BiMgTeO6 [P-31c]
functional: r2SCAN+SOC
remark: The undoped crystal's own electrons and holes change the coefficient by 10 μV/K or more up to 10²¹ per cm³ at 300 K, up to 10²¹ at 600 K and up to 10²¹ at 900 K, and the second set's often at heavier doping and lower temperature too. Those values hang on the overlap, and on giving electrons and holes the same relaxation time. r2SCAN can close a real gap. HSE06 gives these bands no gap
electrical conductivity per relaxation time σ/τ of the undoped material at room temperature: 98 ×10¹⁸ per Ω m s
electrical conductivity per relaxation time σ/τ of the undoped material at 600 K: 110 ×10¹⁸ per Ω m s
electrical conductivity per relaxation time σ/τ of the undoped material at 900 K: 120 ×10¹⁸ per Ω m s

škáchaite (C₂CaCoO₆)
functional: r2SCAN+U
square root of the per-axis mean-square displacement (MSD) of Ca at 0 K: 0.049 Å
square root of the per-axis mean-square displacement (MSD) of Co at 0 K: 0.042 Å
square root of the per-axis mean-square displacement (MSD) of C at 0 K: 0.051 Å
square root of the per-axis mean-square displacement (MSD) of O at 0 K: 0.061 Å

ferroelectric H₂O₄PRb [Fdd2]
functional: r²SCAN
dominant Raman mode frequency: 2469 cm-1
area percentage of the strongest Raman peak: 24
Raman scattering efficiency of the most intense mode: 42 ×10⁻⁹ per cm per sr
Raman scattering efficiency integrated over the whole spectrum: 180 ×10⁻⁹ per cm per sr
average high-frequency dielectric constant ε_∞: 2.24

In₂NiSe₄ [P1]
functional: r2SCAN+rVV10
remark: without LO-TO splitting
top zone-centre optical mode: 242 cm-1

HoHSe [P-6m2]
functional: HSE
electronic contribution to the dielectric constant: 7.70
real part of the refractive index: 2.77
n_max − n_min: 0.007
R (below E_g): 0.221
electronic polarisability: 8.03 Å³ per formula unit

Cs₂F₆Pd [Fm3̄m], electrons
functional: HSE06+SOC
absolute Seebeck coefficient S(T = 300 K) at doping level N = 1e+18 cm⁻³: -728 uV/K
absolute Seebeck coefficient S(T = 300 K) at doping level N = 1e+19 cm⁻³: -530 uV/K
absolute Seebeck coefficient S(T = 300 K) at doping level N = 1e+20 cm⁻³: -333 uV/K
absolute Seebeck coefficient S(T = 300 K) at doping level N = 1e+21 cm⁻³: -146 uV/K

Na2BaSi2O6 [P21]
functional: r²SCAN
vibrational contribution to the free energy at 50 K: 76 meV atom⁻¹
vibrational contribution to the free energy at 100 K: 74 meV atom⁻¹
vibrational contribution to the free energy at 200 K: 63 meV atom⁻¹
vibrational contribution to the free energy at 298 K: 45 meV atom⁻¹
vibrational contribution to the free energy at 600 K: -43 meV atom⁻¹
vibrational contribution to the free energy at 1000 K: -214 meV atom⁻¹

SSi [Cmc2₁], electrons
functional: r2SCAN+SOC
remark: The undoped crystal's own electrons and holes change the coefficient by 10 μV/K or more up to 10¹⁹ per cm³ at 600 K and up to 10¹⁹ at 900 K, and the second set's often at heavier doping and lower temperature too. Those values hang on the gap, and on giving electrons and holes the same relaxation time. r2SCAN usually makes a gap too narrow. HSE06 gives these bands a gap of 0.83 eV
absolute Seebeck coefficient S(T = 300 K) at doping level N = 1e+18 cm⁻³: -426 uV/K
absolute Seebeck coefficient S(T = 300 K) at doping level N = 1e+19 cm⁻³: -235 uV/K
absolute Seebeck coefficient S(T = 300 K) at doping level N = 1e+20 cm⁻³: -89 uV/K

MgScRhO4 [Imma], at 600 K
functional: r²SCAN
frequency at which the normalised accumulated lattice thermal conductivity reaches 50%: 78 cm-1
frequency at which the normalised accumulated lattice thermal conductivity reaches 90%: 190 cm-1

TiPdPtAu [I-4m2]
functional: PBEsol+SOC
resistivity at room temperature with current parallel to a: 14 μΩ-cm
ρ_c(300 K): 7.7 μΩ-cm

MoN₃Na₃ [Cc]
functional: r²SCAN
hull distance: 0.0 meV atom⁻¹
cohesive energy E_c: 3.86 eV/atom
D_calc: 3.26 g/cm³

AgBaP [P6₃/mmc], electrons
functional: HSE06+SOC
highest power factor normalised by the relaxation time at room temperature with a Seebeck coefficient of magnitude no less than 100 microvolts per K: 11 ×10¹⁰ W/(m K² s)